Calculated properties

Task: estimate the r2SCAN+rVV10 result for an unsupported 8-cation-layer Hf$_{0.5}$Zr$_{0.5}$O$_2$ (101) slab cleaved from the centrosymmetric orthorhombic Pbcn phase (orientation given in the axes of a 4.9 × 5.7 × 5.2 Å cell, Hf planes alternating with Zr planes, 2 H$_2$O per surface, in-plane cell area 41 Å²) (remark: not checked against measurements; it may have no barrier to the lower form; sensitive to the arrangement of H; only metastable).
Answer: average bond length of 3-fold coordinated O at the surface with the higher vacuum level 2.14 angstrom, average partial charge (Bader) of O with cation coordination number 3 at the higher-vacuum-level termination -1.32 e, average bond distance d$_{avg}$ on the higher-vacuum-level face for OH coordinated by 1 cation 1.99 angstrom, average net Bader charge of OH with 1 cation neighbor at the higher-vacuum-level surface -0.66 e, average cation–OH bond length for OH coordinated to 2 cations on the higher-vacuum-level face 2.21 angstrom and mean q$_{Bader}$ of OH bound to 2 cations (face with higher E$_{vac}$) -0.71 e